HSE06 on r2SCAN geometries predicts that an O atom (bonded to 1 In, 1 Ga and 1 Zn; 2.46 Å from the defect) at an O vacancy (charge +2; the missing O was bonded to 1 In, 1 Ga and 1 Zn; nearest metals Zn at 1.7 Å, In at 2.1 Å, Ga at 2.9 Å, Zn at 3.2 Å and Zn at 3.5 Å) in amorphous InGaZnO4 generated with a cooling rate of 270 K/ps (remark: such values missed their lab check; a learned potential made the glass; includes a lasting rearrangement of the glass) has a ¹⁷O C_Q of 5.82 MHz.